We ran r²SCAN on ordered CdSe0.4Te0.6 in C2/m and found that its a is 13.24 Å, its b lattice parameter is 5.944 Å, its c-axis lattice parameter is 9.372 Å, its density is 6.995 g/cm^3, its mean nearest-neighbour (NN) spacing is 2.872 Å and its interaxial angle β in the conventional cell is 134.8 degrees.

We ran GGA-PBEsol on ScInAl2N4 in Imma (ordered Imma structure with 62% unlike-atom pairs) and found that its density is 5.492 g/cm^3, its mean nearest-neighbour (NN) spacing is 2.120 Å, its a is 6.117 Å, its b lattice parameter is 8.681 Å and its c-axis lattice parameter is 6.145 Å.

When B5N2P3 in Imm2 (+3% biaxial strain in the (010) plane) is calculated with GGA-PBE, the longest B–neighbour distance in the first coordination sphere is 1.960 Å and the out-of-plane strain ε⊥ for the (010) orientation is -0.725 %.

When NbTa5IrPt in Pmm2 is calculated with r²SCAN, the electronic DOS in a window of about ±0.2 eV centered on the Fermi energy is 0.697 states/eV per atom.

When CaCNSb in R3m is calculated with PBE0@PBE, the calculated bandgap energy is 1.5 eV.

We ran LDA on Ba4MgCdSn2 in R-3m and found that its electronic DOS in a window of about ±0.2 eV centered on the Fermi energy is 0.250 states/eV per atom.

We ran rev-vdW-DF2 on PbTiCl6 in R3 and found that its mean atomic volume is 27 Å3/atom.

When Ga2TiO5 in C2/c (uniaxial strain ε = +0.8% along [010]) is calculated with GFN1-xTB (tight binding), the ΔE vs. the undeformed cell is 0.396 meV per atom and the uniaxial stress (+ tensile, − compressive) is 1.584 GPa.

When Ga2NAs in P3m1 (-1.2% equibiaxial strain in (0001)) is calculated with GGA-PBE, the electronic DOS in a window of about ±0.2 eV centered on the Fermi energy is 0.138 states/eV per atom, the ΔE vs. the undeformed cell is 2.787 meV per atom and the average in-plane normal stress (+ tensile, − compressive) is -2.161 GPa.

When Ti5SnN6 in C2/m (+4.5% (001) biaxial strain, out-of-plane dimension fixed) is calculated with PET-MAD-S 1.6 (machine-learned potential), the ΔE vs. the undeformed cell is 69.83 meV per atom and the average in-plane normal stress (+ tensile, − compressive) is 22.48 GPa.

When WRuO4 in Cmmm (-2.25% equibiaxial strain in (100)) is calculated with r²SCAN, the electronic DOS in a window of about ±0.2 eV centered on the Fermi energy is 0.377 states/eV per atom, the ΔE vs. the undeformed cell is 24.26 meV per atom and the average in-plane normal stress (+ tensile, − compressive) is -15.96 GPa.

We ran revTPSS on ordered W0.5Mo0.5N in P-3m1 (strained +1.5% in shear between [1-100] and [0001]) and found that its electronic DOS in a window of about ±0.2 eV centered on the Fermi energy is 0.430 states/eV per atom and its average electron speed at the Fermi level is 7.444 10⁵ m/s.

When GdRu4Ga8 in I4/mmm is calculated with GGA-PBEsol, the heat of formation is -0.4 eV atom⁻¹.

When K3TaNb2O9 in Cm (+2% biaxial strain in the (100) plane) is calculated with r²SCAN, the electron effective mass is 0.46 m0.

We ran revTPSS on Ba5Bi3 in P63/mcm (remark: doubtful) and found that its electronic DOS in a window of about ±0.4 eV centered on the Fermi energy is 0.454 states/eV per atom.

We ran GGA-PBE on Sr2RuNbO6 in I4/m (+1.5% (001) biaxial strain, out-of-plane dimension fixed) and found that its total magnetic moment per atom is 0.1 μB/atom.

When InVS2Se2 in P-6m2 is calculated with PBE+D3(BJ), the total magnetic moment per atom is 0.1 μB/atom.

When an atomically thin sheet of cobalt bromide (with the lattice vectors of CoCl2) is calculated with GGA-PBEsol, the total magnetic moment per atom is 1.0 μB/atom.

When MoSeTe in P3m1 (ordered P3m1 structure with 14% unlike-atom pairs) is calculated with rev-vdW-DF2, the density is 7.284 g/cm^3, the mean nearest-neighbour (NN) spacing is 2.612 Å, the a is 3.425 Å and the c-axis lattice parameter is 27.16 Å.

When Ta3W3N4 in P4mm (uniaxial strain ε = +0.5% along [110]) is calculated with r²SCAN, the a is 3.036 Å, the c-axis lattice parameter is 12.71 Å, the density is 16.30 g/cm^3, the mean nearest-neighbour (NN) spacing is 2.185 Å, the minimum first-shell coordination distance d_min of N is 2.169 Å and the longest N–neighbour distance in the first coordination sphere is 2.289 Å.

When Ni2Zn2SbAs in P4mm is calculated with GGA-PBE (remark: doubtful: it includes the strain energy of another functional's geometry), the heat of formation is -0.1 eV atom⁻¹.

When SrCdAsI in Pmm2 is calculated with PBE+D3(BJ), the electron effective mass is 0.21 m0.

When NaInSe2 in R-3m is calculated with HSE, the calculated lowest direct bandgap is 2.143 eV.

When sodium hexafluoroindate in Fm-3m is calculated with WC, the electron effective mass is 0.57 m0.